{"formula": "theta-Al2O3", "xc": "HSE06", "calculated bandgap energy [eV]": 6.2, "lab value": "band gap = 7.4 eV (θ)"}
{"formula": "chernovite-(Y) (YAsO4)", "case": "(110) facet, 7.5 Å thick", "xc": "HSE06@PBE", "calculated bandgap energy [eV]": 5.5}